First-principles data

## Cu [Fm-3m], In-Pt pair (In on Cu's site and Pt on Cu's site), 108-site supercell, 4.41 Å apart, on lattice sites 4.37 Å apart, sharing 2 host neighbours
r2SCAN meta-GGA results
V_rel(pair) − ΣV_rel(isolated defects): 0.1 Å3
maximum host-atom displacement: 0.10 Å
In Bader charge: 0.43 e
shortest In-Cu interatomic distance: 2.60 Å
displacement of In from the ideal lattice site: 0.02 Å
Pt Bader charge: -0.74 e